First-principles data

titanium disilicide (TiSi$_{2}$) [#63], interstitial carbon (C$_\text{i}$) diffusion, at the energy maximum along the (010) in-plane migration path, 3 Si and 1 Ti around C
functional: r2SCAN
QTAIM atomic charge q(C): -2.47 e
C Bader volume: 13.2 Å3